Computed values

Compound; Symmetry; System; Method; Remark; Result
tausonite (strontium titanium trioxide); -; Mg replacing Sr (Mg(Sr)); r2SCAN; -; "Bader charge of the Mg atom (defect charge +2) 1.78 e; Bader charge of the Mg atom (defect charge 0) 1.77 e"
(101̄4)-oriented MgCl₂ surface; -; top Mg atom (originally bonded to 5 Cl) carrying 2 NH3, lateral cell area of 1.56 nm²; r2SCAN+rVV10; a state may be metastable; "Bader charge of the Mg atom 1.74 e; total Bader charge of the ligands 0.00 e; outward displacement of the Mg atom 0.30 Å; length of the Mg atom's shortest bond to the surface 2.46 Å; number of the Mg atom's remaining bonds to the surface 4"
1T-hafnium(IV) sulfide; -; Mg replacing Hf (Mg(Hf)); r2SCAN+rVV10; this charge state isn't settled; "Bader charge of the Mg atom (defect charge 0) 1.69 e; Bader charge of the Mg atom (defect charge -2) 1.70 e"
t-hafnium(IV) oxide; -; Mg replacing Hf (Mg(Hf)); r2SCAN; -; "Bader charge of the Mg atom (defect charge +2) 1.78 e; Bader charge of the Mg atom (defect charge 0) 1.77 e; Bader charge of the Mg atom (defect charge -2) 1.77 e"
alpha-aluminum(III) oxide; R3̄c; Mg in an interstitial position (Mgᵢ); r2SCAN; -; Bader charge of the Mg atom (defect charge +2) 1.72 e
bare MgO(100); -; top Mg atom (originally bonded to 5 O) carrying 2 Cl (the surface has 2 H on its O atoms), 1.41 nm² cell; r2SCAN+rVV10; a state may be metastable; "Bader charge of the Mg atom 1.72 e; total Bader charge of the ligands -1.69 e; outward displacement of the Mg atom 1.20 Å; length of the Mg atom's shortest bond to the surface 1.98 Å; number of the Mg atom's remaining bonds to the surface 2"
MgF2(110); -; top Mg atom (originally bonded to 5 F) carrying 1 H (the surface has 1 F fewer), 1.58 nm² cell; r2SCAN+rVV10; a state may be metastable; "Bader charge of the Mg atom 1.78 e; outward displacement of the Mg atom 0.01 Å; length of the Mg atom's shortest bond to the surface 1.92 Å; number of the Mg atom's remaining bonds to the surface 4"